Computed values

the aqueous cleavage of the Si-N bond of Si(NHSiH3)2(OH)-NHSiH3 (a cluster model of silicon nitride) by water (helped by F⁻), 3 further explicit waters, etchant at 1 mol/L, associative path by PBE0-D3(BJ)/SMD//B3LYP-D4 (remark: this method missed its lab check; the change with temperature is unreliable; ωB97M-V's Si-N barriers are far below those from measured etch rates) → log10 of the Eyring rate per bond in s⁻¹ (80 °C, 1 mol/L of etchant) -2.5
BH* + * → B* + H* on Ir(211), with * a surface site by rev-vdW-DF2 (remark: the saddle is mainly another motion than the bond's breaking) → B-H distance in the transition state (breaking bond) 1.26 Å, magnitude of the transition state's imaginary frequency (rigid slab) 531 cm-1, net Bader charge on the adsorbate in the transition state 0.16 e, zero-point correction to the forward barrier -0.05 eV
a-In–Ga–Zn–O with cation ratio In:Ga:Zn = 4:2:3, O atom (bonded to 3 In and 1 Ga; 2.66 Å from the defect) at an O vacancy holding one H (charge -1; as H on metal; the missing O was bonded to 3 In and 1 Zn; nearest metals In at 2.2 Å, In at 2.2 Å, Zn at 2.3 Å, In at 2.3 Å and Ga at 3.2 Å) by HSE06 on r2SCAN geometries (remark: such values missed their lab check; a learned potential made the glass; it may ionize in a larger cell; metals trap two of the electrons, and in HSE06 such forms are almost never as stable as charge +1) → quadrupole coupling C_Q of ¹⁷O 1.64 MHz
the gas-phase reaction Ti(OMe)4(NCMe) → Ti(OMe)4 + MeCN, NCMe: acetonitrile by r2SCAN-D4//PBE0-D3(BJ) (remark: not checked against measurements; a ligand is only loosely held) → bond dissociation enthalpy at 298 K 21.7 kJ/mol
bare alpha-Al<sub>2</sub>O<sub>3</sub>(0001), reaction Al* + 3 Hacnac(g) → Al vacancy holding 3 H + Al(acnac)3(g) (acnac = 4-iminopent-2-en-2-olate) at a top Al atom (originally bonded to 3 O), 1.37 nm² cell by ωB97M-V//r2SCAN+rVV10 (remark: r2SCAN+rVV10 missed its lab check on which materials etch) → overall reaction energy per atom removed -2.36 eV
α-quartz SiO2 (P3221), vacancy of Si, net spin 0 μB at charge -2 and 1 μB at charge -3 by HSE06 (remark: a lower electronic state was found; an unsure charge correction; one vibration describes it poorly; from an extrapolated curve; such barriers missed their lab check, and real ones can be far lower) → Marcus capture barrier (electron capture at charge -2) 0.12 eV
gaseous WOI2, name: diiodooxotungsten by r2SCAN-D4//ωB97X-D3(BJ) (remark: not checked against measurements; probably a little low, as the bonds to iodine come out too short) → vertical electron affinity 1.83 eV, anion vertical detachment energy 1.93 eV
GaN (gallium(III) nitride), Si–vacancy complex (Si<sub>Ga</sub>–V<sub>Ga</sub>), charge -1, spin 1/2, about C1 symmetry, nucleus: Ga with 4 N at 1.92 to 1.96 Å, 1.92 Å from the atom with the most spin, the lower in isotropic coupling's size of 2 such by HSE06 (remark: the isotropic part lacks core polarization) → isotropic ⁶⁹Ga hyperfine coupling a -102 MHz, axial ⁶⁹Ga hyperfine coupling b (A∥ = a + 2b) 1.04 MHz
acetylacetone (enol) adsorbed on bare wurtzite ZnO(10-10), coverage 0.75 per nm², intact by r2SCAN+rVV10 (remark: at best metastable, as a reacted form is lower in r2SCAN+rVV10) → net Bader charge on the adsorbate -0.07 e, vacuum level shift on adsorption -0.19 eV
bare Ru(0001), reaction APTES → C9H22NO3Si* + H* (by C-H scission; APTES = (3-aminopropyl)triethoxysilane), 1.01 nm² cell by optB88-vdW//r2SCAN+rVV10 (remark: r2SCAN+rVV10 missed its lab check on barriers; crowded by its periodic images) → activation barrier (from the adsorbed state) 0.57 eV, transition-state energy (relative to the separated reactants) -1.68 eV
Si(111) surface with each topmost Si atom bonded to one F atom, etch step (*Si)3SiF + MeOH(g) → (*Si)3Si(OCH3) + HF(g) (MeOH replacing F), 1.15 nm² cell by r2SCAN+rVV10 → change in the cell's outward dipole (at the transition state, from the surface before the step) 0.64 e Å, Hirshfeld charge of the reacting Si atom (at the transition state) 0.18 e, Hirshfeld charge of the reacting F atom (at the transition state) -0.22 e, Hirshfeld charge of the reacting O atom (at the transition state) -0.10 e, Hirshfeld charge of the reacting H atom (at the transition state) 0.14 e, change in the cell's outward dipole (after the step, with any gaseous product gone, from the surface before the step) 0.33 e Å
the aqueous cleavage of the Sn-O bond of Sn(OH)3-OSn(OH)3 (a cluster model of SnO2) by F⁻, 1 further explicit water, etchant at 1 mol/L, a path on which the metal first binds the new group by PBE0-D3(BJ)/SMD//B3LYP-D4 (remark: this method missed its lab check; in ωB97M-V/SMD it lies below a neighboring minimum, so is no barrier from that side; includes the metal's uptake of water; the metal may hold too few waters; with so few waters the separated reactants lie too high, so the etchant seems too reactive; forms with a further bridge, which can be much lower, were left out) → Gibbs energy of the first transition state relative to the separated reactants (Sn-F forms and H transfer, 25 °C) -46.2 kJ/mol
amorphous In-Ga oxide (In:Ga = 1:1), In atom (neighbours O at 2.06, 2.11, 2.14, 2.23, 2.29 and 2.40 Å; nearest metal Ga at 2.99 Å; 5.51 Å from the defect) at an O vacancy (charge +1; the missing O was bonded to 2 In and 1 Ga; nearest metals In at 2.0 Å, Ga at 3.1 Å, In at 3.1 Å, Ga at 3.2 Å and Ga at 3.2 Å) by r2SCAN (remark: a learned potential made the glass; this form is never the stable one in HSE06) → net s spin on the atom (in its PAW sphere) 0.002 electrons, net p spin on the atom (in its PAW sphere) 0.001 electrons, net d spin on the atom (in its PAW sphere) 0.001 electrons
gas-phase reaction Rh(MeCp)(chd) → Rh(chd) + MeCp, chd: 1,3-cyclohexadiene by optB88-vdW//PBE0-D3(BJ) (remark: not checked against measurements; a structure keeps a stray imaginary mode) → reaction enthalpy at 298 K 423.1 kJ/mol
CoH(PF3)2 adsorbed on Al/Co-terminated CoAl(110) by rev-vdW-DF2 (remark: some starts fell apart, so it may be short-lived) → shortest bond from adsorbate Co to surface Co 2.41 Å, shortest bond from adsorbate Co to surface Al 2.50 Å, shortest bond from adsorbate H to surface Co 1.60 Å, longest Co-P bond length within the adsorbate 2.06 Å, longest F-P bond length within the adsorbate 1.59 Å, Co-H bond length within the adsorbate 1.66 Å
C on O's site with added H near the interface of amorphous SiO2 on amorphous InGaZnO4 (model 2), 1.7 Å into the amorphous SiO2 from interface 1 by r2SCAN (remark: one site in one model; a metastable level in HSE06; the passivant doesn't stay bonded at the defect; includes a wider rearrangement of the stack; its depth differs with its charge; the same calculation in HSE06 missed its lab check) → transition level above valence band of amorphous InGaZnO4 (+3/+2) 0.67 eV
BHF⁻ + H dissociation channel of electron attachment to an isolated BH<sub>2</sub>F molecule by B2GP-PLYP-D3(BJ)//ωB97X-D3(BJ) (remark: not checked against measurements) → thermochemical threshold energy at 0 K 4.21 eV
a-In–Ga–Zn–O with cation ratio In:Ga:Zn = 1:2:1, O atom (bonded to 2 Ga and 1 Zn; 2.73 Å from the defect) at an O vacancy holding two H (charge 0; as two H on metals; the missing O was bonded to 1 In, 2 Ga and 1 Zn; nearest metals Zn at 1.9 Å, Ga at 2.0 Å, In at 2.2 Å, Ga at 3.0 Å and Ga at 3.2 Å) by HSE06 on r2SCAN geometries (remark: such values missed their lab check; a learned potential made the glass; includes a lasting rearrangement of the glass) → quadrupole coupling C_Q of ¹⁷O 5.20 MHz
Ge-doped polar orthorhombic Hf<sub>0.5</sub>Zr<sub>0.5</sub>O<sub>2</sub> (Pca2₁) with Ge on 3.12% of cation sites, stress-free, one quasi-random Zr16Hf15GeO64 cell, uniform polarization reversal through the tetragonal structure by LDA (remark: not checked against measurements) → switching barrier 37.1 meV per formula unit, energy of the reversed state relative to the start, with the dopants left in place -0.1 meV per formula unit, spontaneous polarization (half the charge switched along c) 53.1 μC/cm²
ZrO<sub>2</sub>:Dy (Pca2₁, 12.5% cation-site substitution, 3.12% of O sites vacant for charge balance), stress-free, one quasi-random Zr28Dy4O62 cell by HSE06 (remark: not checked against measurements; a more distorted form of the stress-free polar phase is lower) → lattice constant a 5.287 Å, lattice constant b 5.103 Å, lattice constant c 5.156 Å
the aqueous oxidation of the Ge-Si bond of GeH2(SiH3)-SiH3 (a cluster model of SiGe) by HO2⁻, no further explicit waters, etchant at 1 mol/L, multistep oxidation by ωB97M-V/SMD//B3LYP-D4 (remark: this method missed its lab check; with so few waters the separated reactants lie too high, so the etchant seems too reactive) → electronic energy of the reactant complex relative to the separated reactants -10.6 kJ/mol, electronic energy of the first transition state relative to the separated reactants (Si-O forms) -12.2 kJ/mol, electronic energy of the intermediate relative to the separated reactants (with the bond whole) -61.5 kJ/mol, electronic energy of the second transition state relative to the separated reactants (Ge-O forms, Ge-Si breaks and O-O breaks) -27.0 kJ/mol, electronic energy of the product complex relative to the separated reactants -474.1 kJ/mol
shandite-type Pd<sub>3</sub>S<sub>2</sub>Tl<sub>2</sub>, r2SCAN structure by r2SCAN → mean Fermi velocity 4.23 ×10⁵ m/s
clean Mo(110), reaction NMe2* → NMe* + CH3* (ligand's decomposition on a metal; following HNMe2 → NMe2* + H), 1.12 nm² cell by r2SCAN+rVV10 → activation barrier 1.35 eV, reverse barrier 2.86 eV
the aqueous conversion of [Cu(NH3)2(OH)(H2O)2]⁺ (square pyramidal, doublet) to [Cu(NH3)2(OH)(H2O)]⁺ (square planar, doublet), balanced by liquid water by PBE0-D3(BJ)/SMD//B3LYP-D4 with no outer waters (remark: not checked against measurements) → standard Gibbs energy change at 25 °C -3.8 kJ/mol
surface reaction CH<sub>2</sub>NH<sub>2</sub>* → CHNH<sub>2</sub>* + H* on the Si-terminated PtSi(011) surface (axes b < a < c) by r2SCAN+rVV10//rev-vdW-DF2 (remark: the same calculation in rev-vdW-DF2 missed its lab check) → activation barrier from the adsorbed reactant 1.20 eV
a-In–Ga–Zn–O with cation ratio In:Ga:Zn = 1:1:2, O atom (bonded to 1 Ga and 2 Zn; 2.75 Å from the defect) at an O vacancy (charge +2; the missing O was bonded to 1 In and 3 Zn; nearest metals In at 2.1 Å, Zn at 2.3 Å, Zn at 2.5 Å, Zn at 2.8 Å and Ga at 3.4 Å) by r2SCAN (remark: such values missed their lab check; a learned potential made the glass) → quadrupole coupling C_Q of ¹⁷O 4.92 MHz, field-gradient asymmetry η 0.49
H-adsorbed TiN(100) (θ = 2.8 H/nm², initially adsorbate-free surface), 0.71 nm² cell by r2SCAN+rVV10 → mean Bader charge (added H bonded to 1 Ti) -0.51 e, mean H-Ti bond length (added H bonded to 1 Ti) 1.746 Å
H-precovered AlN(0001), reaction GaCH3(g) → GaCH3* (adsorption of a growth species), H on three top atoms in four, 1.00 nm² cell by RPBE//r2SCAN+rVV10 (remark: not checked against measurements) → adsorption energy (negative if bound) -2.06 eV
CH<sub>3</sub>NCHC(ads) → CH<sub>2</sub>NCHC(ads) + H(ads) on CoSi(100) with mixed Co/Si termination by optB88-vdW//rev-vdW-DF2 (remark: not checked against measurements) → reaction energy (each species adsorbed separately) 0.94 eV
monoclinic HfO2 (P21/c), Sn on Hf's site next to interstitial O, charge -2, atom: O with 3 Hf at 2.06 to 2.19 Å and 5 O at 2.36 to 2.60 Å, part of the defect by r2SCAN ΔSCF (remark: such values missed their lab check) → core-level O 1s binding-energy shift (relative to the mean over O's sites in the perfect crystal) -1.46 eV, initial-state part of the O 1s shift (relative to the mean over O's sites in the perfect crystal) -1.30 eV, final-state (screening) part of the O 1s shift (relative to the mean over O's sites in the perfect crystal) -0.16 eV
2-atom Cu cluster on β-Si3N4(0001) with 6.0 Si-H and 6.0 NH per nm², lowest form found, unreacted with the surface by PBEsol (remark: the same calculation in r2SCAN+rVV10 missed its lab check) → binding energy per atom against isolated adatoms (positive if bound) 1.08 eV, energy to detach one atom as an isolated adatom 2.16 eV, energy per atom relative to the bulk metal 2.05 eV, binding energy per atom against free atoms (positive if bound) 2.02 eV
substitutional F at the O site in a-InGaZnO with In:Ga:Zn = 2:1:1, at an O site originally bonded to Zn at 1.98 Å, In at 2.07 Å, In at 2.15 Å, In at 2.28 Å, Fermi level at the conduction band minimum, against ½F2 and ½O2 by HISS (remark: a learned potential made the glass; not checked against measurements; one site in one model) → formation energy (charge +1) -0.89 eV, formation energy (charge -1) -0.39 eV